formula, space group, system, theory, result
LiMgVF7, C2221, element: Li, r2SCAN+U, "average Li binding energy 4.93 eV/atom; average voltage for full Li extraction 4.93 V; volume expansion on Li insertion, relative to the empty host 1.1 %; E_hull of the fully Li-depleted phase (that phase excluded from the hull) 45 meV atom⁻¹; mean Li extraction potential from full to zero Li content 4.93 V"
PbMoF5, Amm2, -, r2SCAN, ΔEf -2.47 eV/atom
SrZnOS, P63mc, -, r2SCAN+rVV10, magnetic moment 0.00 μB/atom
KBaY(BO3)2, R3m, -, HSE06, calculated direct band gap 5.79 eV
Cs2KYI6, Fm-3m, -, r2SCAN, calculated energy band gap 3.72 eV
NaAlS2, I-42d, -, HSE06, calculated energy band gap 4.79 eV
Ca16Pd3SnO24, R-3, -, r2SCAN, volume 12.8 Å³/atom
FeO, P21/m, start: HSE06, spin-polarised G₀W₀@HSE06, separation between the conduction band edge and the lowest unoccupied d level in G₀W₀ starting from HSE06 2.23 eV
SeSO4Cl2, P1, -, rev-vdW-DF2, ΔEf -0.54 eV/atom
TaV2, P63/mmc, -, r2SCAN, magnetic moment 0.00 μB/atom
TlNiCl3, Pm-3m, -, r2SCAN+U, maximum local moment m_max 1.65 μ_B; μ_0M_s 0.00 T; energy gain of the FM state over the most stable alternative spin configuration -134 meV per magnetic atom
Cs2FeIF6, P4/m, -, r2SCAN+U, volume 21.6 Å³/atom
Ca3MgCo2Ni6, Pm, -, r2SCAN, magnetic moment 0.39 μB/atom
SrNi3O6, C2/m, "double counting: following, kelvin: 600", PBEsol+DMFT at 600 K, "magnetic-ion character at the poorer band edge in DMFT, set to 0 if gapless or if a wide band determines the gap 1 %"
SrSnN2, I-42d, -, r2SCAN+rVV10, ΔEf -0.57 eV/atom
CsCr3O8, P-3m1, -, HSE06, calculated energy band gap 3.14 eV